Computed values

Within optB88-vdW, TiAl3-type TaPd3 is found to have a density of states N(E) averaged over approximately E_F ± 0.2 eV of 0.382 states/eV per atom and a Fermi-surface average of v_F of 5.142 10⁵ m/s.